Compound	Space group	Case	Method	Remark	Result	expt.
tetragonal Cu2Co2MoTi3	P4mm	-	GGA-PBEsol	-	unit-cell parameter a 4.272 Å; c-axis length 5.766 Å	-
TaTe2	P-6m2	sheet, 1 layer	r2SCAN+D3(BJ)	-	E_vac − EF 5.01 eV	-
cubic BiAuSr (110) surface	F-43m	7.5 Å film	r²SCAN	-	surface energy 0.57 J/m²	-
tetragonal GaRu5Zr4	P4/mmm	neutral Zr-site vacancy (VZr) (14-fold site), 40-atom cell	GGA-PBEsol	-	D(E) averaged from about 0.4 eV below to about 0.4 eV above EF 0.447 states/eV per atom	-
USn3	Pm-3m	(111) surface, 7.9 Å film	DFT-LDA	not the ground state	spin polarisation in the vicinity of the Fermi level 62.06 %; maximum atom-resolved spin moment 2.186 μ_B	-
Fe5CoNi4	-	(110) film, about 8 Å thick ({310} on the underlying tetragonal axes)	r²SCAN	-	theoretical electronic band gap 0.00 eV	-
trigonal AlMoNb2C2	P3m1	neutral Mo-site vacancy (VMo) (3-fold site), 48-atom cell, from the pure elements	GGA-PBEsol	-	E_f 1.48 eV	-
tetragonal GaSc2YN	P4/mmm	neutral B at an interstitial site (B_i), 30-atom cell, from the pure elements	rMS-RPBEl	doubtful: it includes the strain energy of another functional's geometry	E_f 0.23 eV	-
rhombohedral ordered Ga0.8Al0.2As0.8Sb0.2 (11-20) surface	R3m	8.1 Å film	DFT-LDA	-	electron affinity (EA) 4.10 eV	-
hexagonal ordered SrAuP0.5As0.5 (11-20) surface	P-6m2	8.8 Å film	sX-LDA	-	theoretical direct band gap 0.739 eV	-
Ti3FeIr2	P4/mmm	(101) surface, 5.6 Å film	GGA-PBEsol	-	surface energy 2.71 J/m²	-
tetragonal WO3	P4/nmm	-	MS-B86bl	-	theoretical maximum gap around the Fermi energy 0.693 eV; theoretical electronic gap between occupied and empty levels 0.693 eV	WO3 (P21/c): band gap 2.7 eV (n-type)
triclinic ordered In0.25Ga0.75SeTe	P1	-	HSE	-	hole effective mass mh* harmonically averaged over directions 0.408 m_e	-
RbK2PtO4	I-4m2	-	r²SCAN	-	D(E) averaged from about 0.2 eV below to about 0.2 eV above EF 1.472 states/eV per atom	-
LiAuH2	R-3m	(11-20) surface, 4.7 Å film	GGA-PBEsol	-	electron affinity (EA) 3.49 eV	-
CaZnCdTeO6	R3	-	GGA-PBEsol	-	elastic stiffness constant C33 172.9 GPa; elastic stiffness constant C44 55.91 GPa; Γ-point frequency of the computational cell's topmost phonon branch 700.5 cm-1; enthalpy of mixing ΔH_mix from the R3 end members CaZn2TeO6 and CaCd2TeO6 30.54 meV/atom; Poisson's ratio (Voigt–Reuss–Hill average) 0.321; longitudinal wave velocity of the polycrystalline aggregate 5.940 km s⁻¹	-
Ga5As4Sb	I-4	(100) surface, 13.6 Å film	GGA-PBEsol	-	surface energy 0.90 J/m²	-
tetragonal SnSc3O (100) surface	P4/mbm	6.2 Å film	MGGAC	-	D(E) averaged from about 0.2 eV below to about 0.2 eV above EF 0.782 states/eV per atom	-
rhombohedral Ni2IrLa	R3m	Fe-for-Ir substitution (FeIr), 1 in 8	r²SCAN	-	ΔE_sub 1.12 eV	-
hexagonal BiSF (11-20) surface	P63mc	8.1 Å film	r2SCAN+rVV10	-	E_vac − E_VBM 5.72 eV	-
cubic OsCo3V4	Im-3m	-	HSE	-	theoretical electronic band gap 0.00 eV	-
cubic Ga4AlMn3Co8	Pm-3m	-	GGA-PBEsol	-	K0 211 GPa	-
α′-InAg3	-	Ge-for-Ag substitution (GeAg), 1 in 24	HSE	-	D(E) averaged from about 0.4 eV below to about 0.4 eV above EF 0.265 states/eV per atom	-
monoclinic AgLaSrSe3 (010) surface	P21/m	8.5 Å film	HISS+SOC	-	E_vac − E_VBM 5.65 eV	-
orthorhombic Mn4YSi2 (100) surface	Cmmm	9.6 Å film	DFT-LDA	doubtful: it includes the strain energy of another functional's geometry	surface energy 2.81 J/m²	-
CaInO2Cl	C2/m	-	MACE-MPA-0+D3(BJ) (machine-learned potential)	-	isotropic shear modulus μ (Hill approximation) 13.93 GPa; E_VRH 37.29 GPa; Poisson's ratio (Voigt–Reuss–Hill average) 0.339; longitudinal wave velocity of the polycrystalline aggregate 3.754 km s⁻¹; speed of sound (shear waves, polycrystal) 1.853 km s⁻¹; θD^el 235.4 K	-
CaScB4	P6/mmm	(11-20) surface, 9.5 Å film	optB86b-vdW	-	E_vac − EF 3.26 eV	-
orthorhombic EuF3 (010) surface	-	10.5 Å film	HSE	-	maximum atom-resolved spin moment 5.949 μ_B	-
monoclinic AlGa2As3 (010) surface	Cc	10.4 Å film	HISS+SOC	-	theoretical direct band gap 2.182 eV	-
hexagonal Pb3ZnLa5	P63/mcm	-	vdW-DF3-opt1	-	mean atomic volume 30.9 Å³/atom	-
Sn4S5Te3	Pm	neutral Sn vacancy (site 2 of 4), 24-atom cell, from the pure elements	MACE-MPA-0 (machine-learned potential)	doubtful: it includes the strain energy of another functional's geometry	E_f 1.72 eV	-
A15 V3Ir	Pm-3n	-	M06-SX	-	D(E) averaged from about 0.4 eV below to about 0.4 eV above EF 0.311 states/eV per atom	-